First-principles data

reactant complex of the gas-phase ligand exchange MoO2(acac)2 + BCl3 → MoO2(acac)Cl + BCl2OC(CH3)(CHC(CH3)(O)), singlet; acac: acetylacetonate; ωB97X-V; O–B bond length (additional bond between the reactants): 1.51 angstrom; Mayer bond order of the additional O–B bond between the two reactants: 0.77; Hirshfeld charge of the first reactant fragment: 0.46 e